Computed values

formula & space group & case & functional & result & experiment \\
\hline
strontium stannate (SrSnO3) & Imma & point defect Y_Sr, sublattice concentration 1/6 & HSE06 & theoretical largest eigenvalue gap in the neighborhood of the Fermi level 3.099 eV; theoretical energy gap between occupied and unoccupied states 0.000 eV & undoped SrSnO3 (perovskite, Pnma): optical gap = 4.06 eV \\
CoIr5Cu2Al6 & Pm & - & PBEsol & mean interatomic distance between cobalt and its 12 nearest neighbouring atoms 2.662 angstrom; mean interatomic distance between iridium and its 12 nearest neighbouring atoms 2.679 angstrom & - \\